Ga₂NiRhCa (space group No. 119) by SevenNet-l3i5 (machine-learned potential) => Voigt–Reuss–Hill shear modulus 21.58 GPa, Young's modulus E in the Hill approximation 59.71 GPa, single-crystal elastic constant C11 113.4 GPa, single-crystal elastic constant C12 65.66 GPa, single-crystal elastic constant C13 74.73 GPa, single-crystal elastic constant C33 114.3 GPa
Sc₄GeSe₂S (space group No. 10) by PBEsol => volume per atom 19 Å3/atom
SnSeTe (space group P63mc) by r2SCAN+rVV10 => formation enthalpy -0.3 eV/atom
AlCoMn (space group No. 129) by HSE12 (remark: doubtful: it relaxed to a cell whose proportions differ from the given one's by over 8%) => net spin moment 2.0 μ_B/atom
Hf₂N₂Te (space group No. 71) by PBEsol => volume per atom 19 Å3/atom
In₆NP₄As (space group No. 146), +1% biaxial strain in the (0001) plane by r²SCAN (remark: doubtful: the gap is so narrow that the bands may be crossed or inverted) => theoretical band gap E_g 0.1 eV
Pt₂FeCr (space group No. 119) by PBEsol => K_0 219 GPa
La4Ru4Si3Ge (space group I4mm), at 0.5 GPa by PET-MAD-S 1.6 (machine-learned potential) => lowest zone-centre optic mode frequency (negative when imaginary) 75.31 cm⁻¹
ZnHfAs2 (space group R-3m) by PBEsol (remark: without LO-TO splitting) => highest phonon wavenumber at q = 0 (without LO–TO splitting) 197 cm⁻¹
ordered PbCdSe₀.₅S₀.₅Te (space group No. 6) by HSE06 => D_calc 7.423 g/cm^3, mean NN distance 2.882 Å, unit-cell edge length a 7.403 Å, cell length b 4.287 Å, c-axis length 7.487 Å, angle between the a and c axes of the conventional cell 108.8 degrees
PdLaSi (space group No. 187), -1.2% uniaxial strain along [1-100] by HISS+SOC => volume per atom 22 Å3/atom
Sr2SnF8 (space group C2/m) by RS-DDH => theoretical band gap E_g 9.9 eV
YbRb₂Cl₄ (space group No. 139) by HSE06 => theoretical band gap E_g 2.6 eV
Zr₂ScAg (space group No. 99) by PBEsol => single-crystal elastic constant C13 81.88 GPa, single-crystal elastic constant C33 111.6 GPa, single-crystal elastic constant C44 59.60 GPa, ħω_p (directional average) 3.588 eV, in-plane Drude plasma frequency 3.765 eV, unscreened plasma frequency along c 3.204 eV
AuAsTe₄ (space group No. 12) by PBEsol => lowest zone-centre optic mode frequency (negative when imaginary) 47.18 cm⁻¹
PtRu₃Lu₂ (space group No. 166), on the lattice of La2Ru3Pt by HSE06 => theoretical band gap E_g 0.0 eV